{"formula": "baddeleyite (ZrO2)", "case": "Ga–La complex (Ga_Zr–La_Zr), charge -1, spin 1/2, about C1 symmetry, nucleus: Zr with 7 O at 2.03 to 2.37 Å, 2.14 Å from the atom with the most spin", "xc": "r²SCAN on HSE06 geometries", "remark": "this charge is never the stable one; the isotropic part lacks core polarization; in a test radical the isotropic part was over 25% off the all-electron value", "⁹¹Zr anisotropic hyperfine coupling constant b (A∥ = a + 2b) [MHz]": -0.63}
{"formula": "HfZrO4", "sg": "Pc", "case": "La on Hf's site next to Mg on Hf's site, polar orthorhombic phase, Hf and Zr in alternate (001) planes, charge 0, spin 1/2, about C1 symmetry, nucleus: Zr with 7 O at 2.05 to 2.27 Å, 2.09 Å from the atom with the most spin", "xc": "DD-PBE0 on HSE06 geometries", "remark": "a lower, rearranged state exists; the isotropic part lacks core polarization", "⁹¹Zr anisotropic hyperfine coupling constant b (A∥ = a + 2b) [MHz]": 0.46}